DFT results

- lanthanum palladium iridium germanide (LaPdIrGe2) in No. 119: WC computed VBM–CBM gap 0.00 eV